Computed values

Ga6P5As (Cm) by HSE03 => calculated largest gap near E_F 1.225 eV, calculated electronic gap between occupied and empty levels 1.225 eV
ordered PbBr0.5I1.5 (P3m1), V_{Br}^0 center, simulation box of 24 atoms by HSE06@PBE => calculated largest gap near E_F 1.806 eV, calculated electronic gap between occupied and empty levels 0.599 eV, net spin magnetisation per cell 1 μ_B, largest atomic spin magnetic moment 0.075 μ_B
Na3PaF8 (sodium octafluoroprotactinate(V)) (I4/mmm) by HSE06 => calculated largest gap near E_F 6.871 eV, calculated electronic gap between occupied and empty levels 6.871 eV
In2Ga3AlAs6 (P1) by HSE06+D3(BJ) => calculated largest gap near E_F 1.093 eV, calculated electronic gap between occupied and empty levels 1.093 eV
Al5GaN6 (P31m) by r2SCAN => calculated largest gap near E_F 4.394 eV, calculated electronic gap between occupied and empty levels 4.394 eV
GeBiSbTe4 (R3m) by rev-vdW-DF2 => calculated largest gap near E_F 0.291 eV, calculated electronic gap between occupied and empty levels 0.291 eV; vs expt.: GeBiSbTe4 (trigonal, R-3m): band gap 0.2 eV
ZrC (P63mc), Ga substituting for Zr (site 1 of 3), 1 in 18 by r2SCAN => calculated largest gap near E_F 0.931 eV, calculated electronic gap between occupied and empty levels 0.000 eV
ordered Sn0.5Ge0.5SSe, two-dimensional crystal by vdW-DF-cx => calculated largest gap near E_F 0.472 eV, calculated electronic gap between occupied and empty levels 0.472 eV
MgZn2S2Se (P3m1), V_{Mg}^0 center, simulation box of 24 atoms by PBE (remark: doubtful: the moment doesn't fit the electron count, so bands are partly filled on this k-mesh) => calculated largest gap near E_F 1.830 eV, calculated electronic gap between occupied and empty levels 0.000 eV
Ga4Al2P5N (C2), Si_{Al} center, 1 in every 6 substituted by r2SCAN => calculated largest gap near E_F 1.187 eV, calculated electronic gap between occupied and empty levels 0.000 eV
wurtzite AlN (P63mc) by PBE => calculated largest gap near E_F 4.185 eV, calculated electronic gap between occupied and empty levels 4.185 eV; vs expt.: band gap 6.2 eV (adamantine, 300 K)
ordered In0.25Ga0.5Al0.25P (P-4m2), O_{P} center (next to 2 Al and 2 Ga), 1 in every 16 substituted by PBE => calculated largest gap near E_F 0.373 eV, calculated electronic gap between occupied and empty levels 0.000 eV